compound; symmetry; case; method; remark; bulk modulus B0 [GPa]
SrLa4Mg; P4/mmm; -; WC; -; 27
PtRhNiAl3; P4mm; -; DFT (PBEsol); -; 195
AgAlSe2; P42/m; -; DFT (PBEsol); -; 11
CsSrBi; P4/nmm; at 3 GPa; DFT (r2SCAN); -; 27
CoCu8; I4/mmm; -; SevenNet-0 (machine-learned potential); -; 141
LaHg2Tl; Fm-3m; -; DFT-LDA; -; 67
VMn4Mo5; P4/mmm; -; DFT (r2SCAN); doubtful: a missing or small moment may come from starting with too little spin, or none; 272
Sr2HfPt4Ga3; P-4m2; -; SevenNet-l3i5 (machine-learned potential); -; 98
Pd3CuO; Pm-3m; -; WC; -; 168
Co3CuO; Pm-3m; -; BEEF-vdW; -; 168
LuNi2 Laves phase; -; on the lattice of PuNi2; optPBE-vdW; -; 114
IrSi2; Fm-3m; -; MACE-MPA-0 (machine-learned potential); -; 189
CoIn2SiO6; R3; -; CHGNet 0.3.0 (machine-learned potential); -; 105
L12 AgCu3; Pm-3m; -; EAM (force field); -; 107
Lu2Ni2O7; Fd-3m; -; PET-OMAD-S (machine-learned potential); -; 262
TlSe-type TlInS2; -; -; DFT (r2SCAN); -; 31
CrFeIr2; Pmmm; -; SevenNet-0 (machine-learned potential); doubtful: it relaxed to a cell whose proportions differ from the given one's by over 8%; 231
MgZrCoIn; F-43m; -; DFT (PBEsol); -; 115
LiAgSnN2; P-4m2; -; DFT (PBEsol); -; 95
Cu8AgAu; P2/m; -; PET-OMat-S (machine-learned potential); -; 132
Cd4IrAuIn2; P-6m2; -; PET-MAD-S 1.6 (machine-learned potential); -; 90
ZrTe2; P63mc; -; HSE06+D3(BJ); -; 35
FeGa4; P4/mmm; -; PET-OMat-S (machine-learned potential); -; 77
La2Y2In2O; I4/mmm; -; DFT (PBEsol); -; 65
Y2CoPt3Si4; P-4m2; -; DFT (r2SCAN); -; 161
Cu2HgSiSSe3; Cm; -; PET-OMat-S (machine-learned potential); -; 61
Zr4Si2CN; P-3m1; -; DFT (r2SCAN); -; 165
Al6N3As2Bi; Cm; -; PET-MAD-S 1.6 (machine-learned potential); -; 84
CaNi3Si2; P6/mmm; -; DFT (PBEsol); -; 142
MgCdSe2; P-3m1; -; DFT (PBEsol); -; 67
W5Co2Ni5; C2/m; -; PET-OMat-S (machine-learned potential); -; 243
BiSbO4; Cmmm; -; DFT (r2SCAN); -; 162